CdCl$_8$Cu$_4$Hg (#38) was studied in GFN1-xTB (tight binding), where its mean electron mass equals 0.50 m_e.